Relaxed structures from a DFT study of W substituting for Co at the coincidence interface of Si-terminated CoSi2(111) with Ta-terminated WC-type TaN(0001)

They can include metastable forms and reference structures, such as a clean host or a free molecule. Learned potentials proposed many of the starting structures, and made any amorphous part.

A periodic cell (Co34N36Si70Ta48W), relaxed in r2SCAN with the first 45 atoms held:
189
Lattice="9.3964 3.255 0 -7.5171 6.51 0 -0.1639 0.9145 26.5371" pbc="T T T"
Si 1.687 0.742 0.128
Si -0.131 4.011 0.103
Si 3.576 4.045 0.129
Si 7.318 3.988 0.099
Si -3.946 4.058 0.101
Si -2.024 7.272 0.135
Si 1.707 7.274 0.096
N 1.868 2.199 21.622
N -0.972 2.737 21.575
N 6.531 3.838 21.599
N 3.727 4.382 21.619
N 0.939 4.903 21.608
N -1.88 5.462 21.583
N -4.708 6.033 21.604
N 5.61 6.568 21.572
N -2.832 8.194 21.626
N 2.803 7.103 21.67
N -0.011 7.632 21.677
N 1.852 9.805 21.669
Ta 0.573 3.221 23.025
Ta 5.259 4.99 23.018
Ta -3.072 6.56 23.031
Ta -2.212 3.837 23.082
Ta 8.086 4.396 23.073
Ta 2.438 5.461 23.113
Ta -0.325 5.97 23.085
Ta -5.94 7.055 23.11
Ta 4.397 7.661 23.074
Ta -1.253 8.77 23.114
Ta 3.425 2.756 23.169
Ta 1.547 8.18 23.328
Si 5.187 3.729 25.204
Si 1.699 3.808 25.207
Si 3.328 7.011 25.234
Si -0.369 7.232 25.238
Si -4.138 7.261 25.209
Si 1.672 10.322 25.232
Si -2.219 3.852 25.54
Co -0.35 2.758 25.626
Co -2.204 6.015 25.647
Co 5.301 6.028 25.629
Co -5.937 5.936 25.697
Co 1.456 6.027 25.702
Co -0.284 9.345 25.703
Co 3.421 2.764 26.134
Si -0.181 1.852 1.566
Si -5.814 5.109 1.577
Si -2.045 5.119 1.571
Si 1.693 5.121 1.579
Si 5.453 5.13 1.566
Si -0.169 8.379 1.58
Si 3.582 1.867 1.786
Co -3.927 4.039 2.335
Co -0.181 4.024 2.339
Co 7.332 4.045 2.334
Co 1.701 7.289 2.338
Co 1.67 0.759 2.369
Co 3.578 4.074 2.371
Co -2.02 7.273 2.376
Si -2.06 2.954 3.14
Si 1.69 2.954 3.141
Si 5.466 2.963 3.135
Si -3.933 6.201 3.145
Si -0.155 6.187 3.139
Si 3.584 6.235 3.135
Si 1.673 9.454 3.136
Si -3.941 4.06 4.643
Si 7.328 4.064 4.646
Si 1.689 7.312 4.646
Si 1.692 0.794 4.664
Si -0.196 4.049 4.652
Si 3.566 4.061 4.667
Si -2.067 7.317 4.672
Co -2.081 2.976 5.44
Co 1.687 2.961 5.425
Co 5.449 2.984 5.414
Co -3.937 6.229 5.433
Co -0.194 6.226 5.426
Co 3.578 6.237 5.413
Co 1.686 9.486 5.414
Si 1.691 5.141 6.138
Si 3.572 8.405 6.148
Si -0.199 1.895 6.182
Si 3.575 1.896 6.188
Si -2.064 5.139 6.21
Si 5.444 5.144 6.213
Si -0.197 8.405 6.173
Si -2.106 2.981 7.721
Si 1.672 2.996 7.71
Si 5.432 3.012 7.688
Si -0.229 6.244 7.709
Si 3.581 6.222 7.681
Si -3.907 6.262 7.703
Si 1.674 9.526 7.676
Co 1.688 5.167 8.42
Co 3.615 8.406 8.446
Co -0.249 1.922 8.514
Co 3.604 1.928 8.502
Co -2.07 5.141 8.55
Co -0.228 8.45 8.478
Co 5.401 5.137 8.563
Si 1.683 7.345 8.984
Si -5.827 7.349 9.054
Si -3.883 4.012 9.267
Si -0.147 4.116 9.312
Si 3.495 4.072 9.307
Si 7.271 4.1 9.305
Si -2.067 7.305 9.315
Si 1.708 5.472 10.626
Si 3.483 1.809 10.72
Si -0.208 1.97 10.732
Si 3.887 8.289 10.669
Si -0.347 8.521 10.705
Si -2.115 5.116 10.823
Si 5.291 5.116 10.836
Co 1.831 7.776 11.159
Co -5.954 7.129 11.265
Co -3.904 3.908 11.85
Co 7.037 3.982 11.833
Co 3.223 4.146 11.829
Co -2.093 7.252 11.8
W 0.031 4.345 12.036
Si -1.98 2.83 12.19
Si 5.097 2.974 12.192
Si 3.394 6.447 12.215
Si 1.687 2.523 12.333
Si -4.166 6.178 12.271
Si 0.222 6.86 12.261
Si 1.601 9.681 12.3
Ta 5.309 4.95 14.161
Ta -5.952 7.087 14.283
Ta 1.58 8.109 14.34
Ta -1.219 8.698 14.318
Ta 3.441 2.763 14.361
Ta -2.204 3.892 14.417
Ta 8.101 4.369 14.359
Ta 2.446 5.399 14.363
Ta 4.409 7.64 14.358
Ta 0.562 3.252 14.492
Ta -0.378 5.956 14.451
Ta -3.096 6.58 14.463
N 1.881 2.187 15.844
N 6.553 3.841 15.774
N 3.74 4.374 15.786
N -4.71 6.01 15.83
N 5.602 6.544 15.805
N 2.813 7.059 15.814
N 0.002 7.627 15.843
N -2.81 8.202 15.847
N 1.863 9.784 15.795
N -0.983 2.745 15.883
N 0.911 4.899 15.882
N -1.899 5.467 15.916
Ta 5.304 4.918 17.232
Ta 3.436 2.749 17.274
Ta 0.611 3.28 17.309
Ta -2.219 3.828 17.293
Ta 8.124 4.369 17.27
Ta 2.493 5.459 17.277
Ta -0.323 6.009 17.312
Ta -3.15 6.554 17.302
Ta -5.968 7.082 17.267
Ta 4.361 7.628 17.268
Ta 1.555 8.171 17.277
Ta -1.263 8.722 17.268
N 1.871 2.197 18.73
N -0.965 2.739 18.73
N 6.556 3.834 18.709
N 3.742 4.378 18.716
N 0.93 4.921 18.738
N -1.894 5.462 18.738
N -4.721 6.006 18.724
N 5.611 6.544 18.711
N 2.798 7.092 18.736
N -0.008 7.641 18.742
N -2.831 8.186 18.732
N 1.861 9.794 18.732
Ta 3.429 2.753 20.19
Ta 0.612 3.288 20.173
Ta -2.213 3.835 20.166
Ta 8.119 4.368 20.176
Ta 5.301 4.92 20.153
Ta 2.491 5.468 20.191
Ta -0.32 6.008 20.193
Ta -3.149 6.556 20.173
Ta -5.973 7.09 20.189
Ta 4.361 7.642 20.177
Ta 1.549 8.177 20.233
Ta -1.268 8.719 20.189

A periodic cell (Co34N36Si70Ta48W), relaxed in r2SCAN with the first 45 atoms held:
189
Lattice="9.3964 3.255 0 -7.5171 6.51 0 -0.1639 0.9145 26.5371" pbc="T T T"
Si 1.687 0.742 0.128
Si -0.131 4.011 0.103
Si 3.576 4.045 0.129
Si 7.318 3.988 0.099
Si -3.946 4.058 0.101
Si -2.024 7.272 0.135
Si 1.707 7.274 0.096
N 1.868 2.199 21.622
N -0.972 2.737 21.575
N 6.531 3.838 21.599
N 3.727 4.382 21.619
N 0.939 4.903 21.608
N -1.88 5.462 21.583
N -4.708 6.033 21.604
N 5.61 6.568 21.572
N -2.832 8.194 21.626
N 2.803 7.103 21.67
N -0.011 7.632 21.677
N 1.852 9.805 21.669
Ta 0.573 3.221 23.025
Ta 5.259 4.99 23.018
Ta -3.072 6.56 23.031
Ta -2.212 3.837 23.082
Ta 8.086 4.396 23.073
Ta 2.438 5.461 23.113
Ta -0.325 5.97 23.085
Ta -5.94 7.055 23.11
Ta 4.397 7.661 23.074
Ta -1.253 8.77 23.114
Ta 3.425 2.756 23.169
Ta 1.547 8.18 23.328
Si 5.187 3.729 25.204
Si 1.699 3.808 25.207
Si 3.328 7.011 25.234
Si -0.369 7.232 25.238
Si -4.138 7.261 25.209
Si 1.672 10.322 25.232
Si -2.219 3.852 25.54
Co -0.35 2.758 25.626
Co -2.204 6.015 25.647
Co 5.301 6.028 25.629
Co -5.937 5.936 25.697
Co 1.456 6.027 25.702
Co -0.284 9.345 25.703
Co 3.421 2.764 26.134
Si -0.162 1.846 1.566
Si -5.793 5.106 1.578
Si -2.022 5.113 1.573
Si 1.717 5.114 1.582
Si 5.476 5.12 1.568
Si -0.147 8.371 1.579
Si 3.614 1.859 1.788
Co -3.904 4.031 2.334
Co -0.153 4.017 2.339
Co 7.359 4.032 2.334
Co 1.729 7.283 2.341
Co 1.694 0.756 2.368
Co 3.608 4.066 2.378
Co -1.99 7.264 2.379
Si -2.031 2.943 3.125
Si -3.904 6.191 3.133
Si -0.122 6.177 3.141
Si 3.614 6.226 3.137
Si 1.705 9.444 3.143
Si 1.723 2.945 3.151
Si 5.499 2.951 3.151
Si -3.887 4.035 4.645
Si 7.382 4.034 4.646
Si 1.739 0.785 4.667
Si -0.127 4.03 4.653
Si 3.629 4.034 4.678
Si -1.997 7.3 4.676
Si 1.749 7.294 4.654
Co -2.009 2.94 5.413
Co 1.752 2.949 5.44
Co 5.518 2.959 5.442
Co -3.886 6.22 5.407
Co -0.115 6.203 5.426
Co 3.632 6.205 5.417
Co 1.738 9.467 5.43
Si -2.003 5.122 6.14
Si 3.634 8.383 6.133
Si -0.129 1.869 6.192
Si 3.643 1.874 6.199
Si 1.762 5.123 6.201
Si 5.51 5.127 6.21
Si -0.126 8.373 6.204
Si -2.017 2.941 7.688
Si 1.779 2.965 7.719
Si 5.547 2.991 7.732
Si -3.815 6.249 7.686
Si -0.092 6.207 7.715
Si 3.649 6.203 7.7
Si 1.755 9.48 7.716
Co -1.966 5.096 8.418
Co 3.701 8.388 8.4
Co -0.144 1.909 8.524
Co 3.697 1.912 8.521
Co 1.794 5.12 8.52
Co 5.515 5.152 8.549
Co -0.121 8.364 8.519
Si -5.729 7.307 9.086
Si -3.849 4.065 9.246
Si 1.815 7.323 9.184
Si 7.387 4.029 9.274
Si -0.08 4.082 9.277
Si 3.659 4.062 9.334
Si -1.988 7.257 9.316
Si -1.96 5.044 10.59
Si -5.642 5.219 10.629
Si 3.622 1.908 10.785
Si -0.202 1.994 10.761
Si 1.793 5.2 10.776
Si 5.525 5.207 10.804
Si -0.096 8.396 10.771
Co -5.877 7.424 11.292
Co 1.987 7.447 11.431
Co 7.306 4.012 11.642
Co -3.688 4.188 11.825
Co 3.608 4.191 11.808
Co -0.169 4.298 11.853
W -2.058 7.03 12.03
Si 5.396 2.984 12.135
Si 1.73 2.969 12.189
Si 3.778 6.374 12.156
Si 1.797 9.591 12.218
Si -1.887 2.819 12.258
Si 0.318 6.523 12.254
Si -4.398 6.294 12.374
Ta 5.319 4.914 14.172
Ta 3.438 2.764 14.276
Ta 8.103 4.358 14.34
Ta 2.463 5.444 14.28
Ta -6.002 7.125 14.311
Ta 0.53 3.305 14.414
Ta -2.234 3.902 14.426
Ta 4.363 7.663 14.374
Ta 1.549 8.113 14.355
Ta -1.218 8.673 14.383
Ta -0.391 5.982 14.49
Ta -3.149 6.55 14.502
N 3.738 4.376 15.73
N 1.858 2.225 15.798
N -1 2.743 15.847
N 6.541 3.842 15.789
N 5.591 6.555 15.812
N 2.792 7.066 15.816
N 1.849 9.792 15.806
N 0.921 4.902 15.863
N -1.919 5.473 15.934
N -4.759 6.014 15.857
N -0.012 7.621 15.88
N -2.828 8.192 15.851
Ta 3.423 2.755 17.25
Ta 5.292 4.922 17.226
Ta 0.602 3.287 17.28
Ta -2.229 3.829 17.294
Ta 8.112 4.375 17.264
Ta 2.483 5.458 17.257
Ta -0.331 6.003 17.32
Ta -3.169 6.558 17.315
Ta -5.986 7.094 17.267
Ta 4.346 7.631 17.274
Ta 1.542 8.174 17.288
Ta -1.276 8.727 17.284
N 1.861 2.207 18.72
N -0.968 2.742 18.723
N 6.547 3.84 18.711
N 3.733 4.379 18.706
N 0.927 4.919 18.73
N -1.901 5.463 18.743
N -4.735 6.009 18.729
N 5.603 6.546 18.712
N 2.79 7.091 18.735
N -2.844 8.192 18.733
N 1.852 9.8 18.733
N -0.016 7.64 18.751
Ta 3.423 2.756 20.184
Ta 0.609 3.29 20.166
Ta -2.217 3.836 20.166
Ta 8.115 4.371 20.175
Ta 5.295 4.922 20.151
Ta 2.488 5.468 20.185
Ta -0.323 6.008 20.195
Ta -3.154 6.557 20.176
Ta -5.978 7.093 20.188
Ta 4.356 7.643 20.178
Ta 1.545 8.178 20.235
Ta -1.273 8.721 20.193

A periodic cell (Co34N36Si70Ta48W), relaxed in r2SCAN with the first 45 atoms held:
189
Lattice="9.3964 3.255 0 -7.5171 6.51 0 -0.1639 0.9145 26.5371" pbc="T T T"
Si 1.687 0.742 0.128
Si -0.131 4.011 0.103
Si 3.576 4.045 0.129
Si 7.318 3.988 0.099
Si -3.946 4.058 0.101
Si -2.024 7.272 0.135
Si 1.707 7.274 0.096
N 1.868 2.199 21.622
N -0.972 2.737 21.575
N 6.531 3.838 21.599
N 3.727 4.382 21.619
N 0.939 4.903 21.608
N -1.88 5.462 21.583
N -4.708 6.033 21.604
N 5.61 6.568 21.572
N -2.832 8.194 21.626
N 2.803 7.103 21.67
N -0.011 7.632 21.677
N 1.852 9.805 21.669
Ta 0.573 3.221 23.025
Ta 5.259 4.99 23.018
Ta -3.072 6.56 23.031
Ta -2.212 3.837 23.082
Ta 8.086 4.396 23.073
Ta 2.438 5.461 23.113
Ta -0.325 5.97 23.085
Ta -5.94 7.055 23.11
Ta 4.397 7.661 23.074
Ta -1.253 8.77 23.114
Ta 3.425 2.756 23.169
Ta 1.547 8.18 23.328
Si 5.187 3.729 25.204
Si 1.699 3.808 25.207
Si 3.328 7.011 25.234
Si -0.369 7.232 25.238
Si -4.138 7.261 25.209
Si 1.672 10.322 25.232
Si -2.219 3.852 25.54
Co -0.35 2.758 25.626
Co -2.204 6.015 25.647
Co 5.301 6.028 25.629
Co -5.937 5.936 25.697
Co 1.456 6.027 25.702
Co -0.284 9.345 25.703
Co 3.421 2.764 26.134
Si -0.232 1.814 1.564
Si -2.098 5.08 1.572
Si 1.648 5.081 1.581
Si 5.405 5.086 1.569
Si -0.218 8.337 1.582
Si 3.532 8.326 1.578
Si 3.509 1.814 1.789
Co -3.99 3.986 2.338
Co -0.239 3.98 2.335
Co 7.276 3.993 2.332
Co 1.644 7.241 2.343
Co 1.6 0.71 2.373
Co 3.52 4.023 2.37
Co -2.087 7.225 2.371
Si -2.126 2.895 3.12
Si 1.616 2.899 3.145
Si 5.398 2.904 3.134
Si -4.01 6.139 3.138
Si -0.225 6.134 3.135
Si 3.512 6.176 3.146
Si 1.604 9.393 3.143
Si -0.318 3.942 4.647
Si -4.08 3.951 4.65
Si 7.204 3.95 4.643
Si 3.438 3.956 4.667
Si -5.962 7.209 4.666
Si -2.196 7.199 4.667
Si 1.571 7.2 4.656
Co -2.212 2.856 5.407
Co 1.552 2.866 5.434
Co 5.311 2.865 5.413
Co -4.095 6.117 5.416
Co -0.32 6.103 5.421
Co 3.438 6.109 5.442
Co 1.557 9.371 5.426
Si -0.327 8.279 6.138
Si -0.343 1.773 6.179
Si 3.424 1.774 6.153
Si -2.216 5.016 6.162
Si 1.549 5.03 6.208
Si 5.308 5.024 6.207
Si 3.417 8.274 6.186
Si -2.291 2.812 7.688
Si 1.453 2.861 7.705
Si 5.254 2.861 7.677
Si -4.181 6.061 7.676
Si -0.372 6.052 7.701
Si 3.388 6.066 7.72
Si 1.482 9.331 7.711
Co -0.408 8.252 8.417
Co -0.446 1.773 8.499
Co 3.344 1.777 8.459
Co -2.304 4.95 8.47
Co 1.493 5.009 8.544
Co 3.36 8.199 8.522
Co 5.271 4.972 8.56
Si -2.283 7.153 8.956
Si -6.068 7.164 9.058
Si -0.398 3.938 9.309
Si 7.136 3.854 9.303
Si 3.37 3.996 9.262
Si 5.218 7.107 9.301
Si 1.403 7.18 9.314
Si -0.742 8.111 10.621
Si -0.343 1.723 10.721
Si 3.2 2.082 10.673
Si -2.353 4.796 10.698
Si 3.251 8.186 10.742
Si 5.29 4.868 10.837
Si 1.492 4.967 10.812
Co -2.843 7.058 11.107
Co -5.905 7.151 11.275
Co 7.126 3.566 11.828
Co -0.401 3.961 11.789
Co 5.375 6.949 11.828
Co 3.399 4.013 11.852
W 1.045 7.184 12.033
Si -2.161 2.52 12.196
Si 5.051 2.547 12.203
Si 3.37 6.202 12.195
Si 1.548 2.679 12.28
Si -4.372 5.899 12.291
Si -1.259 6.166 12.251
Si 1.78 9.541 12.332
Ta 5.332 4.938 14.148
Ta -2.172 3.915 14.321
Ta -3.051 6.637 14.343
Ta -5.918 7.14 14.283
Ta 3.455 2.813 14.351
Ta 8.156 4.403 14.366
Ta 2.483 5.464 14.409
Ta -0.213 6.009 14.446
Ta 4.437 7.651 14.351
Ta -1.143 8.737 14.367
Ta 0.595 3.344 14.464
Ta 1.653 8.187 14.494
N 1.896 2.236 15.828
N -0.957 2.779 15.846
N 6.599 3.86 15.787
N 3.791 4.388 15.8
N -1.859 5.506 15.84
N -4.662 6.04 15.792
N 5.653 6.565 15.77
N -2.776 8.227 15.814
N 1.909 9.851 15.849
N 0.961 4.935 15.913
N 2.854 7.092 15.882
N 0.048 7.654 15.885
Ta 5.338 4.94 17.229
Ta 3.465 2.77 17.267
Ta 0.635 3.307 17.301
Ta -2.189 3.858 17.258
Ta 8.152 4.402 17.274
Ta 2.528 5.48 17.3
Ta -0.303 6.028 17.311
Ta -3.119 6.577 17.262
Ta -5.933 7.114 17.266
Ta 4.401 7.655 17.267
Ta 1.588 8.2 17.326
Ta -1.237 8.743 17.278
N 1.889 2.217 18.727
N -0.947 2.761 18.722
N 6.575 3.853 18.712
N 3.766 4.39 18.718
N 0.948 4.935 18.742
N -1.878 5.479 18.721
N -4.694 6.025 18.714
N 5.638 6.564 18.703
N -2.813 8.197 18.724
N 1.884 9.822 18.742
N 2.825 7.107 18.751
N 0.007 7.654 18.755
Ta 3.44 2.761 20.188
Ta 0.622 3.297 20.171
Ta -2.202 3.845 20.157
Ta 8.129 4.38 20.178
Ta 5.313 4.931 20.152
Ta 2.502 5.475 20.197
Ta -0.312 6.016 20.193
Ta -3.137 6.564 20.164
Ta -5.96 7.1 20.188
Ta 4.376 7.652 20.176
Ta 1.56 8.186 20.244
Ta -1.26 8.727 20.192

A periodic cell (Co34N36Si70Ta48W), relaxed in r2SCAN with the first 45 atoms held:
189
Lattice="9.3964 3.255 0 -7.5171 6.51 0 -0.1639 0.9145 26.5371" pbc="T T T"
Si 1.687 0.742 0.128
Si -0.131 4.011 0.103
Si 3.576 4.045 0.129
Si 7.318 3.988 0.099
Si -3.946 4.058 0.101
Si -2.024 7.272 0.135
Si 1.707 7.274 0.096
N 1.868 2.199 21.622
N -0.972 2.737 21.575
N 6.531 3.838 21.599
N 3.727 4.382 21.619
N 0.939 4.903 21.608
N -1.88 5.462 21.583
N -4.708 6.033 21.604
N 5.61 6.568 21.572
N -2.832 8.194 21.626
N 2.803 7.103 21.67
N -0.011 7.632 21.677
N 1.852 9.805 21.669
Ta 0.573 3.221 23.025
Ta 5.259 4.99 23.018
Ta -3.072 6.56 23.031
Ta -2.212 3.837 23.082
Ta 8.086 4.396 23.073
Ta 2.438 5.461 23.113
Ta -0.325 5.97 23.085
Ta -5.94 7.055 23.11
Ta 4.397 7.661 23.074
Ta -1.253 8.77 23.114
Ta 3.425 2.756 23.169
Ta 1.547 8.18 23.328
Si 5.187 3.729 25.204
Si 1.699 3.808 25.207
Si 3.328 7.011 25.234
Si -0.369 7.232 25.238
Si -4.138 7.261 25.209
Si 1.672 10.322 25.232
Si -2.219 3.852 25.54
Co -0.35 2.758 25.626
Co -2.204 6.015 25.647
Co 5.301 6.028 25.629
Co -5.937 5.936 25.697
Co 1.456 6.027 25.702
Co -0.284 9.345 25.703
Co 3.421 2.764 26.134
Si -0.165 1.863 1.566
Si -5.794 5.12 1.576
Si -2.026 5.129 1.572
Si 1.715 5.129 1.58
Si 5.472 5.136 1.567
Si -0.149 8.387 1.581
Si 3.608 1.883 1.787
Co -3.906 4.049 2.333
Co -0.158 4.036 2.336
Co 7.356 4.051 2.334
Co 1.729 7.3 2.34
Co 1.691 0.774 2.364
Co 3.603 4.087 2.378
Co -1.996 7.286 2.378
Si -2.035 2.965 3.127
Si 1.717 2.968 3.143
Si 5.495 2.976 3.149
Si -3.909 6.213 3.128
Si -0.125 6.2 3.13
Si 3.614 6.247 3.146
Si 1.701 9.465 3.139
Si -3.898 4.077 4.642
Si -0.138 4.075 4.649
Si 7.378 4.077 4.646
Si 1.732 0.824 4.664
Si 3.621 4.08 4.677
Si -2.006 7.345 4.675
Si 1.752 7.331 4.652
Co -2.023 2.99 5.414
Co 1.738 2.992 5.426
Co 5.51 3.01 5.44
Co 3.631 6.249 5.432
Co -3.896 6.261 5.401
Co -0.117 6.255 5.412
Co 1.737 9.502 5.423
Si -2.008 5.17 6.126
Si -0.145 1.912 6.174
Si 3.627 1.923 6.181
Si 1.757 5.165 6.191
Si 5.509 5.179 6.224
Si -0.131 8.427 6.199
Si 3.63 8.425 6.153
Si -2.034 3.049 7.7
Si 1.745 3.018 7.704
Si 5.537 3.057 7.718
Si -3.846 6.307 7.679
Si -0.07 6.285 7.69
Si 3.653 6.25 7.724
Si 1.756 9.516 7.708
Co -5.692 5.177 8.435
Co -1.957 5.239 8.398
Co -0.185 1.946 8.482
Co 3.665 1.988 8.493
Co 1.775 5.173 8.505
Co -0.124 8.443 8.522
Co 5.525 5.207 8.578
Si -5.76 7.361 9.072
Si -0.108 4.119 9.238
Si -2.012 7.396 9.242
Si 1.813 7.369 9.192
Si -3.8 4.145 9.305
Si 3.644 4.139 9.328
Si 7.366 4.08 9.319
Si -1.857 5.325 10.561
Si -0.207 1.971 10.696
Si 3.582 1.956 10.732
Si 3.717 8.483 10.689
Si 1.751 5.186 10.764
Si -0.144 8.405 10.758
Si 5.55 5.202 10.865
Co -5.892 7.456 11.266
Co 1.876 7.4 11.454
Co -0.236 4.207 11.702
Co 7.254 3.888 11.802
Co 3.575 4.164 11.79
Co -2.105 7.189 11.882
W -3.48 4.251 12.024
Si 0.076 6.463 12.135
Si 5.316 2.919 12.171
Si 1.696 2.987 12.177
Si 3.736 6.379 12.159
Si 1.846 9.585 12.223
Si -4.322 6.512 12.299
Si -1.663 2.644 12.429
Ta 5.316 4.914 14.169
Ta 3.427 2.765 14.292
Ta 2.451 5.449 14.279
Ta -5.977 7.124 14.311
Ta 1.539 8.101 14.336
Ta 0.527 3.293 14.412
Ta 8.123 4.311 14.403
Ta -3.121 6.527 14.444
Ta 4.365 7.675 14.385
Ta -1.235 8.652 14.371
Ta -2.232 3.863 14.489
Ta -0.391 5.955 14.452
N 3.734 4.374 15.734
N 1.858 2.215 15.806
N 6.538 3.822 15.798
N -4.73 6.015 15.844
N 5.589 6.54 15.823
N 2.784 7.058 15.815
N -2.831 8.187 15.837
N 1.865 9.768 15.82
N -0.979 2.713 15.877
N 0.912 4.897 15.864
N -1.927 5.454 15.93
N -0.014 7.602 15.868
Ta 3.423 2.748 17.25
Ta 5.292 4.911 17.23
Ta 0.604 3.279 17.285
Ta -2.227 3.817 17.31
Ta 8.116 4.36 17.281
Ta 2.482 5.451 17.256
Ta -0.334 5.996 17.313
Ta -3.165 6.553 17.301
Ta -5.978 7.084 17.269
Ta 4.347 7.623 17.275
Ta 1.544 8.162 17.285
Ta -1.277 8.715 17.278
N 1.863 2.2 18.722
N -0.965 2.734 18.732
N 6.545 3.83 18.714
N 3.732 4.373 18.707
N 0.926 4.915 18.729
N -1.901 5.461 18.741
N -4.73 6.005 18.727
N 5.6 6.539 18.717
N 2.79 7.085 18.736
N -0.016 7.633 18.747
N -2.843 8.185 18.729
N 1.856 9.79 18.737
Ta 3.424 2.752 20.184
Ta 0.61 3.287 20.168
Ta -2.216 3.833 20.169
Ta 8.116 4.366 20.179
Ta 5.295 4.918 20.153
Ta 2.487 5.464 20.185
Ta -0.323 6.006 20.193
Ta -3.153 6.555 20.174
Ta -5.976 7.09 20.188
Ta 4.356 7.64 20.178
Ta 1.545 8.174 20.234
Ta -1.273 8.716 20.191

A periodic cell (Co34N36Si70Ta48W), relaxed in r2SCAN with the first 45 atoms held:
189
Lattice="9.3964 3.255 0 -7.5171 6.51 0 -0.1639 0.9145 26.5371" pbc="T T T"
Si 1.687 0.742 0.128
Si -0.131 4.011 0.103
Si 3.576 4.045 0.129
Si 7.318 3.988 0.099
Si -3.946 4.058 0.101
Si -2.024 7.272 0.135
Si 1.707 7.274 0.096
N 1.868 2.199 21.622
N -0.972 2.737 21.575
N 6.531 3.838 21.599
N 3.727 4.382 21.619
N 0.939 4.903 21.608
N -1.88 5.462 21.583
N -4.708 6.033 21.604
N 5.61 6.568 21.572
N -2.832 8.194 21.626
N 2.803 7.103 21.67
N -0.011 7.632 21.677
N 1.852 9.805 21.669
Ta 0.573 3.221 23.025
Ta 5.259 4.99 23.018
Ta -3.072 6.56 23.031
Ta -2.212 3.837 23.082
Ta 8.086 4.396 23.073
Ta 2.438 5.461 23.113
Ta -0.325 5.97 23.085
Ta -5.94 7.055 23.11
Ta 4.397 7.661 23.074
Ta -1.253 8.77 23.114
Ta 3.425 2.756 23.169
Ta 1.547 8.18 23.328
Si 5.187 3.729 25.204
Si 1.699 3.808 25.207
Si 3.328 7.011 25.234
Si -0.369 7.232 25.238
Si -4.138 7.261 25.209
Si 1.672 10.322 25.232
Si -2.219 3.852 25.54
Co -0.35 2.758 25.626
Co -2.204 6.015 25.647
Co 5.301 6.028 25.629
Co -5.937 5.936 25.697
Co 1.456 6.027 25.702
Co -0.284 9.345 25.703
Co 3.421 2.764 26.134
Si -0.177 1.771 1.563
Si -2.038 5.037 1.572
Si 1.702 5.034 1.581
Si 5.465 5.045 1.568
Si -0.158 8.294 1.58
Si 3.59 8.284 1.579
Si 3.592 1.753 1.786
Co -3.922 3.941 2.337
Co -0.171 3.926 2.337
Co 7.344 3.944 2.331
Co 1.714 7.187 2.343
Co 3.591 3.97 2.366
Co -5.843 7.172 2.37
Co -2.007 7.174 2.379
Si -2.052 2.84 3.131
Si 1.703 2.841 3.138
Si 5.48 2.848 3.135
Si -3.925 6.084 3.14
Si -0.144 6.072 3.135
Si 3.599 6.118 3.139
Si 1.685 9.338 3.127
Si -3.925 3.845 4.648
Si -0.173 3.825 4.646
Si 7.352 3.846 4.638
Si 3.594 3.837 4.67
Si -5.804 7.091 4.664
Si -2.034 7.084 4.676
Si 1.723 7.082 4.656
Co -2.06 2.743 5.419
Co 1.713 2.742 5.421
Co 5.48 2.751 5.414
Co -3.922 6.009 5.421
Co -0.153 5.973 5.419
Co 3.607 5.992 5.434
Co 1.716 9.251 5.402
Si -0.173 1.65 6.147
Si -0.161 8.154 6.127
Si 3.602 1.661 6.175
Si -2.048 4.897 6.181
Si 1.728 4.895 6.194
Si 5.481 4.891 6.221
Si 3.601 8.157 6.172
Si -2.075 2.649 7.716
Si 1.705 2.654 7.702
Si 5.517 2.664 7.694
Si -0.173 5.846 7.696
Si -3.915 5.921 7.7
Si 3.621 5.87 7.719
Si 1.725 9.111 7.681
Co -0.215 1.505 8.429
Co -0.145 7.999 8.395
Co 3.638 1.606 8.477
Co -2.07 4.803 8.496
Co 1.727 4.809 8.511
Co 3.63 8.02 8.486
Co 5.483 4.791 8.577
Si -5.799 6.987 9.07
Si -0.181 3.672 9.18
Si -2.046 6.952 9.236
Si 1.757 6.96 9.238
Si 7.342 3.623 9.306
Si -3.896 3.691 9.323
Si 3.591 3.745 9.324
Si -0.132 7.82 10.553
Si -0.185 1.408 10.688
Si 1.693 4.8 10.748
Si 3.634 8.039 10.731
Si -3.879 8.072 10.691
Si -2.054 4.772 10.758
Si 5.464 4.716 10.869
Co -5.679 6.977 11.265
Co -0.195 3.552 11.431
Co -1.911 6.958 11.698
Co 3.46 3.877 11.815
Co 5.555 6.92 11.784
Co 1.627 7.077 11.827
W 7.261 3.225 12.029
Si -0.099 5.586 12.108
Si -1.983 2.422 12.171
Si 1.698 2.463 12.221
Si -3.952 5.887 12.177
Si 3.603 6.039 12.173
Si 2.119 9.325 12.303
Si 4.963 2.466 12.422
Ta 5.302 4.963 14.167
Ta 0.542 3.388 14.336
Ta -2.209 3.925 14.301
Ta -5.924 7.141 14.307
Ta 4.385 7.683 14.294
Ta 3.377 2.841 14.403
Ta 8.164 4.403 14.392
Ta 2.42 5.514 14.356
Ta -3.099 6.668 14.418
Ta 1.524 8.21 14.436
Ta -0.348 6.123 14.456
Ta -1.227 8.762 14.485
N 5.617 6.595 15.74
N 1.834 2.263 15.817
N -0.979 2.817 15.818
N 6.567 3.901 15.822
N 3.741 4.443 15.796
N -4.706 6.049 15.808
N 2.807 7.121 15.835
N 1.878 9.845 15.845
N 0.899 4.973 15.862
N -1.91 5.523 15.872
N -0.005 7.702 15.932
N -2.852 8.255 15.88
Ta 5.304 4.968 17.23
Ta 4.365 7.67 17.249
Ta 3.418 2.798 17.282
Ta 0.6 3.334 17.268
Ta -2.219 3.877 17.252
Ta 8.126 4.426 17.275
Ta 2.49 5.504 17.274
Ta -0.335 6.047 17.314
Ta -3.158 6.592 17.288
Ta -5.971 7.13 17.267
Ta 1.559 8.217 17.315
Ta -1.276 8.77 17.319
N 1.859 2.234 18.724
N -0.965 2.779 18.716
N 6.554 3.876 18.722
N 3.738 4.413 18.718
N 0.924 4.948 18.73
N -1.899 5.488 18.728
N -4.722 6.033 18.718
N 5.613 6.58 18.701
N 2.803 7.121 18.74
N -2.843 8.212 18.742
N 1.862 9.831 18.742
N -0.01 7.665 18.763
Ta 3.424 2.77 20.191
Ta 0.609 3.306 20.163
Ta -2.214 3.852 20.155
Ta 8.118 4.388 20.177
Ta 5.299 4.94 20.153
Ta 2.489 5.484 20.19
Ta -0.322 6.022 20.193
Ta -3.151 6.57 20.17
Ta -5.973 7.107 20.188
Ta 4.362 7.658 20.172
Ta 1.549 8.193 20.242
Ta -1.271 8.735 20.2
